Calculated properties

At the GGA-PBE level, a (111) slab of L12 TaCo3 [Pm-3m] (film 10.4 angstroms in thickness) shows a density of states within about 0.2 eV of the Fermi level of 1.393 states/eV per atom.